interstitial H near the interface of SiO2 on Si(110), 4.4 Å into the amorphous SiO2 from interface 1, bonded to 1 O at charge +1, bonded to 1 Si at charge -1 by HSE (remark: one site in one model; its rebonding leaves an atom further out short of a bond; its depth differs with its charge; this method missed its lab check) -> U_eff = E(q+1) + E(q−1) − 2E(q) at q = 0 -2.03 eV
C_i near SiO2/4H-SiC on the polar (0001) and (0001̄) faces (model 3), 4.8 Å into the amorphous SiO2 from interface 1, the Si face, (0001), of 4H-SiC against SiO2, bonded to 1 O + 1 Si at charge +2, bonded to 1 O + 2 Si at charge -2 by HISS (remark: one site in one model; includes a wider rearrangement of the stack; the defect moves or rebonds away from this site; not converged with the cell's size; its depth differs with its charge; the same calculation in HSE06 missed its lab check) -> U_eff = E(q+1) + E(q−1) − 2E(q) at q = -1 0.96 eV
an In vacancy near the interface of pseudomorphic In0.5Ga0.5As on InP(001), 6.7 Å into the InP from interface 1, at a site bonded to 4 P by r²SCAN (remark: one site in one model; the defect moves or rebonds away from this site; not converged with the cell's size; the same calculation in HSE06 missed its lab check) -> U_eff = E(q+1) + E(q−1) − 2E(q) at q = 0 -0.02 eV, U_eff = E(q+1) + E(q−1) − 2E(q) at q = -1 -0.49 eV, U_eff = E(q+1) + E(q−1) − 2E(q) at q = -2 0.22 eV
extra H atom at an interstitial site near the amorphous La2O3/amorphous HfO2 interface, 6.3 Å into the amorphous La2O3 from interface 2, bonded to 1 O at charge +1, bonded to 4 La at charge -1 by TASK (remark: one site in one model; the H stays a proton, with its electrons on the stack's own atoms; its depth differs with its charge; the same calculation in HSE06 missed its lab check) -> U_eff = E(q+1) + E(q−1) − 2E(q) at q = 0 -2.96 eV
V_Ga near the HfO2/GaN(0001) interface, 6.1 Å into the GaN from interface 1, the Ga face, (0001), of GaN against HfO2, at a site bonded to 4 N by r²SCAN (remark: one site in one model; a broken-symmetry spin state; the same calculation in HSE06 missed its lab check) -> U_eff = E(q+1) + E(q−1) − 2E(q) at q = 0 0.78 eV
an O vacancy near the interface of orthorhombic Hf0.5Zr0.5O2(100) on amorphous Al2O3, 0.1 Å into the amorphous Al2O3 from interface 2, at a site bonded to 2 Al + 1 Hf + 1 Zr by TASK (remark: one site in one model; a lower structure may be missing; the same calculation in HSE06 missed its lab check) -> U_eff = E(q+1) + E(q−1) − 2E(q) at q = +1 -0.16 eV
an O vacancy near the interface of amorphous SiO2 on β-Ga2O3(010), 1.5 Å into the amorphous SiO2 from interface 1, at a site bonded to 2 Si by r²SCAN (remark: one site in one model; includes a wider rearrangement of the stack; the same calculation in HSE06 missed its lab check) -> U_eff = E(q+1) + E(q−1) − 2E(q) at q = +1 -1.90 eV
extra O atom at an interstitial site near the amorphous HfO2/amorphous InGaZnO4 interface, 0.7 Å into the amorphous InGaZnO4 from interface 1, bonded to 1 In + 1 O at charge +1, bonded to 1 Ga + 1 In + 1 Zn at charge -2 by HISS (remark: one site in one model; the defect moves or rebonds away from this site; its depth differs with its charge; the same calculation in HSE06 missed its lab check) -> U_eff = E(q+1) + E(q−1) − 2E(q) at q = 0 1.34 eV
interstitial H near the interfaces of the HfO2/SiO2/Si(001) structure, 0.5 Å into the amorphous SiO2 from interface 4, the lower (001) face of Si against SiO2, bonded to 1 O at charge +1, bonded to 1 Si at charge -1 by r²SCAN (remark: one site in one model; its rebonding leaves an atom further out short of a bond; its depth differs with its charge; the same calculation in HSE06 missed its lab check) -> U_eff = E(q+1) + E(q−1) − 2E(q) at q = 0 -1.11 eV
Al vacancy close to the SiO2/Al0.25Ga0.75N interface for the two polar orientations of Al0.25Ga0.75N, 5.9 Å into the Al0.25Ga0.75N from interface 1, the metal face, (0001), of Al0.25Ga0.75N against SiO2, at a site bonded to 4 N by TASK (remark: one site in one model; not converged with the cell's size; an unsure charge correction; the same calculation in HSE06 missed its lab check) -> U_eff = E(q+1) + E(q−1) − 2E(q) at q = -2 0.51 eV
an As vacancy near the interface of pseudomorphic Al0.25Ga0.75As on GaAs(001), 5.0 Å into the Al0.25Ga0.75As from interface 1, at a site bonded to 1 Al + 3 Ga by HISS (remark: one site in one model; includes a wider rearrangement of the stack; not converged with the cell's size; the same calculation in HSE06 missed its lab check) -> U_eff = E(q+1) + E(q−1) − 2E(q) at q = -1 0.46 eV
O vacancy near the interface of Al2O3/SiO2 on Si(001), 1.4 Å into the amorphous SiO2 from interface 4, the lower (001) face of Si against SiO2, at a site bonded to 2 Si by r²SCAN (remark: one site in one model; includes a wider rearrangement of the stack; the same calculation in HSE06 missed its lab check) -> U_eff = E(q+1) + E(q−1) − 2E(q) at q = +1 -0.68 eV
O interstitial near the m-ZrO2(001)/a-SiO2 interface, 3.6 Å into the monoclinic ZrO2 from interface 1, bonded to 1 O + 3 Zr at charge +2, bonded to 3 Zr at charge -2 by r²SCAN (remark: one site in one model; includes a wider rearrangement of the stack; the defect moves or rebonds away from this site; its depth differs with its charge; the same calculation in HSE06 missed its lab check) -> U_eff = E(q+1) + E(q−1) − 2E(q) at q = -1 -1.65 eV
Ga replacing Hf near the interface of an amorphous HfO2 layer on amorphous In3GaZn2O8, 1.9 Å into the amorphous HfO2 from interface 1, at a site bonded to 8 O by r²SCAN (remark: one site in one model; includes a wider rearrangement of the stack; involves a charge at which the stack's own anions bond to each other; not converged with the cell's size; the same calculation in HSE06 missed its lab check) -> U_eff = E(q+1) + E(q−1) − 2E(q) at q = 0 -0.54 eV